DFT results

underdense amorphous InGaZnO$_4$ of density 4.75 g/cm³, O atom (bonded to 3 In and 1 Zn at 2.09 to 2.23 Å), pristine, quenched model 5 / DFT-r2SCAN (remark: such values missed their lab check; a learned potential made the glass; the sign means little, as η is near 1) / ¹⁷O QCC (C_Q): -1.91 MHz / EFG tensor asymmetry: 0.99
amorphous indium gallium zinc oxide with an atomic ratio of In:Ga:Zn = 1:1:2, O atom (bonded to 2 In and 1 Ga at 1.84 to 2.22 Å), pristine, quenched model 4 / LAK on r²SCAN geometries (remark: such values missed their lab check; a learned potential made the glass) / ¹⁷O QCC (C_Q): 3.82 MHz
2H-WSe$_2$, Re$_{W}$ / G0W0 from r²SCAN + r²SCAN+rVV10 relaxation energies (remark: spin-orbit coupling matters here, and is left out; less sure for a partly filled d or f shell; a charge may not be stable; not converged with the cell's size; not checked against measurements) / (0/-) charge transition level above the VBM: 1.49 eV
diamond-cubic Ge (Fd-3m), vacancy of Ge next to interstitial O, at the measured lattice, charge -1, spin 1/2, about Cs symmetry, nucleus: Ge with 4 Ge at 2.45 to 2.48 Å, 6.5 Å from the atom with the most spin / PBEsol on HSE06 geometries (remark: probably depends on the cell's size; sensitive to the k-mesh) / atomic spin population (Voronoi partitioning): 0.011 electrons
Σ89 (850)[001] symmetric tilt grain boundary in fcc Ir / DFT-r2SCAN (remark: not checked against measurements) / ideal work of separation: 4.59 J/m^2
subsurface interstitial P under the Al-terminated γ-TiAl(110) surface, indices of the four-atom cell, 1.5 P atoms/nm², most stable site up to 2.15 Å deep / BEEF-vdW on rescaled rev-vdW-DF2 geometries (remark: the same calculation in rev-vdW-DF2 missed its lab check on pure metals) / P absorption energy E$_{abs}$ referenced to gas-phase PH$_3$ − 3/2 H$_2$ (negative values are exothermic): 0.38 eV / E$_{rel}$ with respect to P_ads: 1.78 eV
non-crystalline Ga-Zn oxide of metal composition Ga:Zn = 5:1, metal with a share of the trapped electrons at an O vacancy holding one H (charge -1; with two electrons trapped on metals) / DFT-r2SCAN (remark: such values missed their lab check; a learned potential made the glass; most sites are probably less stable than at charge +1) / mean absolute ⁷¹Ga quadrupolar coupling constant C_Q over 12 sites where that atom is Ga: 25.6 MHz / minimum absolute ⁷¹Ga quadrupolar coupling constant C_Q among 12 sites where that atom is Ga: 12.6 MHz / largest magnitude of the ⁷¹Ga quadrupole coupling constant C_Q over 12 sites where the metal is Ga: 37.1 MHz / std. dev. (1σ) of abs(C_Q) for ⁷¹Ga over 12 sites where the atom is Ga: 6.9 MHz / size of the quadrupole coupling C_Q of ⁷¹Ga (mean over the 6 sites where it's bonded to 3 O): 30.4 MHz / size of the quadrupole coupling C_Q of ⁷¹Ga (mean over the 4 sites where it's bonded to 3 O and 1 H): 24.0 MHz
Si(100)-(2×1), with one Cl on each dimer atom, after replacing 1.7 Cl per nm² by F, reaction Cl(surface) + HF(g) → F(surface) + HCl(g), 1.18 nm² cell / RPA@PBEsol//r²SCAN+rVV10 (remark: r2SCAN+rVV10 missed its lab check on metals) / mean energy of reaction for building up this coverage from zero: -0.14 eV
pristine rhodium (111) substrate, Cl atom (bonded to Al, and to Rh of the surface) of intact adsorbed AlMeCl2, 1.01 nm⁻² coverage / PBEsol ΔSCF on r²SCAN+rVV10 geometries (remark: its lab check passed, but had no case like this) / chlorine 2p3/2 electron binding energy below the Fermi level after calibration against a single experimental peak: 198.56 eV
the gas-phase dissociative electron attachment e⁻ + GeH3(SH) → GeH3 + SH⁻ / ωB97M-V//ωB97X-D3(BJ) (remark: not checked against measurements) / thermochemical threshold E$_{th}$(0 K): 1.01 eV
Cl atom loss from gaseous MoFCl$_2$ to form MoFCl / PBE0-D3(BJ)//ωB97X-D3(BJ) (remark: not checked against measurements) / dissociation energy at 0 K: 4.05 eV
CH$_3$CH$_2$CH$_2$* → CH$_3$CH$_2$CH* + H* on Ru(10$\bar{1}$1) / harmonic transition-state theory on optB88-vdW//rev-vdW-DF2 (remark: the same calculation in rev-vdW-DF2 missed its lab check on barriers) / log10 of the forward rate coefficient in s⁻¹ at 200 °C: 9.5 / log10 of the forward rate coefficient in s⁻¹ at 300 °C: 10.2 / log10 of the forward rate coefficient in s⁻¹ at 400 °C: 10.7 / log10(k$_{rev}$/s⁻¹) at 300 °C, per site at unit coverages: 5.1